An In atom (bonded to 5 O; 2.15 Å from the defect) at an O vacancy with one H 3.7 Å away (charge -1; as H on metal; the missing O was bonded to 1 In, 1 Ga and 1 Zn; the metals nearest to the vacant site are In at 2.2 Å, In at 2.6 Å, Ga at 3.3 Å, Zn at 3.6 Å and Ga at 3.8 Å) in amorphous In-Ga-Zn oxide (In:Ga:Zn = 2:1:1) was studied in r²SCAN (remark: not checked against measurements; a learned potential made the glass; it may ionize in a larger cell; metals trap two of the electrons, and in HSE06 such forms are almost never as stable as charge +1; includes a lasting rearrangement of the glass; without the cell's charged background, about 0.2 eV higher per unit of positive charge; with the core hole its sign may differ), where its ΔEB(In 1s, initial state) with respect to the pristine-film In average equals 0.45 eV and its In 1s binding energy shift in the initial-state approximation, relative to the same atom without the defect equals 0.81 eV.
Within r²SCAN, an In atom (bonded to 6 O; 3.34 Å from the defect) at an O vacancy holding two H (charge +2; as one H on metal and a hydroxyl; the missing O was bonded to 3 In and 1 Zn; nearest metals In at 2.1 Å, In at 2.1 Å, Zn at 2.5 Å, In at 2.6 Å and Zn at 3.2 Å) in amorphous In-Ga-Zn-O (In:Ga:Zn = 2:1:3) (remark: not checked against measurements; a learned potential made the glass; without the cell's charged background, about 0.2 eV higher per unit of positive charge; with the core hole its sign may differ) is found to have a ΔEB(In 1s, initial state) with respect to the pristine-film In average of -0.12 eV and an In 1s binding energy shift in the initial-state approximation, relative to the same atom without the defect of 0.11 eV.
An In atom (bonded to 5 O; 2.95 Å from the defect) at an O vacancy (charge +2; the missing O was bonded to 2 In and 2 Zn; nearest metals Zn at 2.1 Å, Zn at 2.5 Å, In at 2.5 Å, Zn at 2.9 Å and In at 2.9 Å) in amorphous In-Zn oxide (In:Zn = 1:3) was studied in r²SCAN (remark: not checked against measurements; a learned potential made the glass; includes a lasting rearrangement of the glass; without the cell's charged background, about 0.2 eV higher per unit of positive charge; with the core hole its sign may differ), where its ΔEB(In 1s, initial state) with respect to the pristine-film In average equals 0.05 eV and its In 1s binding energy shift in the initial-state approximation, relative to the same atom without the defect equals 0.15 eV.
An In atom (bonded to 5 O; 3.47 Å from the defect) at an O vacancy (charge +2; the missing O was bonded to 2 In and 1 Zn; nearest metals Zn at 1.7 Å, In at 2.5 Å, In at 2.6 Å, In at 3.4 Å and In at 3.5 Å) in amorphous In-Ga-Zn-O (In:Ga:Zn = 10:1:1) was studied in r²SCAN (remark: not checked against measurements; a learned potential made the glass; without the cell's charged background, about 0.2 eV higher per unit of positive charge; with the core hole its sign may differ), where its ΔEB(In 1s, initial state) with respect to the pristine-film In average equals 0.43 eV and its In 1s binding energy shift in the initial-state approximation, relative to the same atom without the defect equals 0.38 eV.
An In atom (with a share of the trapped electrons; neighbours O at 2.02, 2.06, 2.13 and 2.14 Å; nearest metal In at 3.05 Å; 3.73 Å from the defect) at an O vacancy (charge 0; the missing O was bonded to 3 In and 1 Zn; nearest metals In at 1.6 Å, Zn at 1.8 Å, In at 2.0 Å, In at 2.9 Å and In at 3.7 Å) in amorphous oxide of In and Zn in the atomic ratio 2:1 was studied in r²SCAN (remark: not checked against measurements; a learned potential made the glass; includes a lasting rearrangement of the glass; with the core hole its sign may differ), where its ΔEB(In 1s, initial state) with respect to the pristine-film In average equals 0.36 eV and its In 1s binding energy shift in the initial-state approximation, relative to the same atom without the defect equals 0.27 eV.
An In atom (bonded to 5 O; to 6 O without the defect; 2.42 Å from the defect) at an O vacancy (charge 0; the missing O was bonded to 2 In and 2 Ga; nearest metals In at 1.9 Å, Ga at 1.9 Å, Ga at 2.4 Å, In at 2.4 Å and In at 3.6 Å) in amorphous In-Ga-Zn-O (In:Ga:Zn = 2:3:1) was studied in r²SCAN (remark: not checked against measurements; a learned potential made the glass; with the core hole its sign may differ), where its ΔEB(In 1s, initial state) with respect to the pristine-film In average equals -0.11 eV and its In 1s binding energy shift in the initial-state approximation, relative to the same atom without the defect equals 0.12 eV.
An In atom (bonded to 5 O and 1 H; to 6 O without the defect; 2.19 Å from the defect) at an O vacancy holding one H (charge -1; as H on metal; the missing O was bonded to 2 In and 1 Ga; nearest metals Ga at 1.9 Å, In at 2.3 Å, In at 2.3 Å, In at 3.3 Å and In at 3.5 Å) in amorphous In-Ga-Zn-O (In:Ga:Zn = 3:2:1) was studied in r²SCAN (remark: not checked against measurements; a learned potential made the glass; it may ionize in a larger cell; metals trap two of the electrons, and in HSE06 such forms are almost never as stable as charge +1; without the cell's charged background, about 0.2 eV higher per unit of positive charge; with the core hole its sign may differ), where its ΔEB(In 1s, initial state) with respect to the pristine-film In average equals -0.02 eV and its In 1s binding energy shift in the initial-state approximation, relative to the same atom without the defect equals 0.47 eV.
Within r²SCAN, an In atom (neighbours O at 2.08, 2.08, 2.11, 2.12 and 2.25 Å; nearest metal Zn at 3.07 Å; 2.55 Å from the defect) at interstitial H (charge +1; as a hydroxyl; nearest metals In at 2.5 Å, In at 2.6 Å, In at 2.7 Å, Ga at 2.7 Å and Zn at 3.0 Å) in amorphous In-Ga-Zn-O (In:Ga:Zn = 5:1:6) (remark: not checked against measurements; a learned potential made the glass; without the cell's charged background, about 0.2 eV higher per unit of positive charge; with the core hole its sign may differ) is found to have a ΔEB(In 1s, initial state) with respect to the pristine-film In average of 0.28 eV and an In 1s binding energy shift in the initial-state approximation, relative to the same atom without the defect of 0.30 eV.
Within r²SCAN, an In atom (bonded to 6 O; 3.30 Å from the defect) at an O vacancy (charge +2; the missing O was bonded to 3 Ga; nearest metals Ga at 2.2 Å, Ga at 2.5 Å, Ga at 2.6 Å, Ga at 2.8 Å and Ga at 3.1 Å) in amorphous oxide of In and Ga in the atomic ratio 2:1 (remark: not checked against measurements; a learned potential made the glass; the structure isn't a minimum in HSE06; without the cell's charged background, about 0.2 eV higher per unit of positive charge; with the core hole its sign may differ) is found to have a ΔEB(In 1s, initial state) with respect to the pristine-film In average of 0.08 eV and an In 1s binding energy shift in the initial-state approximation, relative to the same atom without the defect of -0.18 eV.
Within r²SCAN, an In atom (bonded to 6 O; 3.95 Å from the defect) at an O vacancy holding one H (charge +1; as H on metal; the missing O was bonded to 3 Ga; nearest metals Ga at 1.7 Å, Ga at 1.9 Å, Ga at 2.4 Å, Ga at 3.6 Å and Ga at 3.8 Å) in amorphous In-Ga-Zn-O (In:Ga:Zn = 1:4:1) (remark: not checked against measurements; a learned potential made the glass; without the cell's charged background, about 0.2 eV higher per unit of positive charge; with the core hole its sign may differ) is found to have a ΔEB(In 1s, initial state) with respect to the pristine-film In average of -0.25 eV and an In 1s binding energy shift in the initial-state approximation, relative to the same atom without the defect of 0.09 eV.
An In atom (bonded to 4 O; 3.09 Å from the defect) at interstitial H (charge +1; as a hydroxyl; nearest metals In at 2.6 Å, In at 2.7 Å, In at 3.1 Å, In at 3.3 Å and In at 3.4 Å) in amorphous In2O3 was studied in r²SCAN (remark: not checked against measurements; a learned potential made the glass; includes a lasting rearrangement of the glass; without the cell's charged background, about 0.2 eV higher per unit of positive charge; with the core hole its sign may differ), where its ΔEB(In 1s, initial state) with respect to the pristine-film In average equals 0.21 eV and its In 1s binding energy shift in the initial-state approximation, relative to the same atom without the defect equals -0.13 eV.
Within r²SCAN, an In atom (neighbours O at 2.11, 2.13, 2.18, 2.20 and 2.24 Å; H at 1.90 Å; nearest metal Zn at 2.84 Å; 1.9 Å from the defect) at two interstitial H from a split H2 (charge 0; as one H on metal and a hydroxyl; the metals nearest to either H are In at 1.9 Å, Zn at 2.4 Å, Zn at 2.4 Å, Zn at 2.5 Å and Zn at 2.5 Å) in amorphous In-Ga-Zn-O (In:Ga:Zn = 2:1:2) (remark: not checked against measurements; a learned potential made the glass; with the core hole its sign may differ) is found to have a ΔEB(In 1s, initial state) with respect to the pristine-film In average of -0.38 eV and an In 1s binding energy shift in the initial-state approximation, relative to the same atom without the defect of -0.38 eV.